First-principles data

Crystal & Space group & Functional & Result \\
\hline
F₁₁MnNaZr₂ & C2/m & r²SCAN+U & quadrupole coupling size (Mn) 6.90 MHz; highest NQR line (Mn) 1.87 MHz; field gradient Vzz (Zr) 7.19 ×10²¹ V/m²; field gradient's asymmetry (Zr) 0.71; quadrupole coupling size (Zr) 30.6 MHz; highest NQR line (Zr) 8.49 MHz \\
Ca2PdH6 & I4/mmm & DFT-r2SCAN & quadrupole coupling size (Pd) 133 MHz; highest NQR line (Pd) 39.9 MHz \\
EuI₄Sr & P2/m & r²SCAN+rVV10 & quadrupole coupling size (Eu) 45.0 MHz; highest NQR line (Eu) 13.5 MHz \\
CuGa₂Mg & Cmcm & DFT-r2SCAN & quadrupole coupling size (Cu) 5.81 MHz; highest NQR line (Cu) 2.93 MHz; field gradient Vzz (Ga) -3.11 ×10²¹ V/m²; field gradient's asymmetry (Ga) 1; quadrupole coupling size (Ga) 12.9 MHz; highest NQR line (Ga) 7.41 MHz \\
CoF₄Li & P2₁/c & r²SCAN+U & quadrupole coupling size (Co) 151 MHz; highest NQR line (Co) 32.4 MHz \\
La2MgCu & P4/mmm & DFT-r2SCAN & quadrupole coupling size (Mg) 0.649 MHz; highest NQR line (Mg) 0.195 MHz; field gradient Vzz (Cu) -0.34 ×10²¹ V/m²; field gradient's asymmetry (Cu) 0.00; quadrupole coupling size (Cu) 1.81 MHz; highest NQR line (Cu) 0.904 MHz \\
Cr₂CuO₈Pu & Cmmm & r²SCAN+U & quadrupole coupling size (Cr) 15.8 MHz; highest NQR line (Cr) 8.71 MHz \\
ordered Ba₀.₅Sr₀.₅Y₂O₄ & Pmc2₁ & DFT-r2SCAN & quadrupole coupling size (Sr) 19.7 MHz; highest NQR line (Sr) 3.19 MHz \\
Ba₃MgO₆Rh & R3̄c & DFT-r2SCAN & quadrupole coupling size (Mg) 7.93 MHz; highest NQR line (Mg) 2.37 MHz; field gradient Vzz (Rh) -16.6 ×10²¹ V/m²; field gradient's asymmetry (Rh) 0.23; field gradient Vzz (O) 8.62 ×10²¹ V/m²; field gradient's asymmetry (O) 0.20 \\
Cs2PuO2Br4 & P21/c & r²SCAN+U & quadrupole coupling size (O) 1.75 MHz; highest NQR line (O) 0.524 MHz \\
Ag₉CaLa₂ & R3̄m & DFT-r2SCAN & quadrupole coupling size (La) 23.9 MHz; highest NQR line (La) 5.12 MHz \\
AlGe₃La₂Rh₄ & P4̄m2 & DFT-r2SCAN & quadrupole coupling size (Al) 3.47 MHz; highest NQR line (Al) 1.04 MHz \\